Formula  Space group  System  Method  Result
brizziite (NaSbO$_{3}$)  -  ion: Na, by: vacancy  the learned potential PET-MAD (on structures that it relaxed and DFT didn't)  MLIP energy barrier for sodium migration via the vacancy mechanism 0.38 eV; MLIP migration energy for three-dimensional vacancy-mediated Na diffusion 0.62 eV
Na4LiF5  Imm2  ion: Na, by: vacancy  the learned potential PET-MAD (on structures that it relaxed and DFT didn't)  MLIP energy barrier for sodium migration via the vacancy mechanism 0.62 eV
W$_{2}$NaO$_{6}$  P4/mmm  ion: Na, by: vacancy  the learned potential PET-MAD (on structures that it relaxed and DFT didn't)  MLIP energy barrier for sodium migration via the vacancy mechanism 1.89 eV
Na2Al2O(BO3)2  P-31c  ion: Na, by: vacancy  the learned potential PET-MAD (on structures that it relaxed and DFT didn't)  MLIP energy barrier for sodium migration via the vacancy mechanism 0.48 eV; MLIP migration energy for three-dimensional vacancy-mediated Na diffusion 1.25 eV
MnNiNa$_{2}$O$_{4}$  P2/c  ion: Na, by: vacancy  the learned potential PET-OMat (on structures that it relaxed and DFT didn't)  MLIP energy barrier for sodium migration via the vacancy mechanism 0.85 eV
ZnNa$_{2}$SiO$_{4}$  Pc  ion: Na, by: vacancy, directions: 1  a learned potential (on structures that it relaxed and DFT didn't)  MLIP energy barrier for sodium migration via the vacancy mechanism 0.34 eV
antifluorite Na$_{2}$S  -  ion: Na, by: vacancy, directions: 1  a learned potential (on structures that it relaxed and DFT didn't)  MLIP energy barrier for sodium migration via the vacancy mechanism 0.31 eV